crystal & case & functional & remark & infrared intensity (per cell, field normal to the surface) [km/mol] \\
\hline
(101)-oriented alpha-cristobalite SiO2 with 4.9 Q3 Si-OH surface sites per nm² & band of the rock of CH3 bonded to C (mixed with the C-C stretch of CH3 bonded to C; the 2nd highest in wavenumber of 3 such; 5 modes per cell) at the reacting site after the step O-H* + Mo(NtBu)2(NMe2)2 → O-Mo(NtBu)2(NMe2)* + HNMe2, 1.6 nm² per periodic cell & r²SCAN+rVV10 & not checked against measurements; the product may have lower forms & 2.0 \\